Simulation summary

RbKS (010) in Pnma, 9.9 Å film
functional: LDA
VBM depth below vacuum: 2.94 eV